{"compound": "monoclinic Y2In2Se5S", "space_group": "Cm", "system": "-4.5% [001] uniaxial strain", "method": "vdW-DF-cx", "calculated Eg (direct) [eV]": 0.336}
{"compound": "monoclinic Ga2AlP2Sb", "space_group": "Cm", "system": "constrained to the Ga2AlP2As lattice", "method": "HSEsol", "calculated Eg (direct) [eV]": 1.203}
{"compound": "rhombohedral Ba2CuO2F", "space_group": "R-3m", "method": "DFT-HSE06", "calculated Eg (direct) [eV]": 3.862}
{"compound": "InGaZnO4", "space_group": "R3m", "system": "-1% uniaxial strain along [0001]", "method": "PBEsol0", "calculated Eg (direct) [eV]": 3.665, "observed": "unstrained InGaZnO4 (R-3m): band gap 3.5 eV (single crystal)"}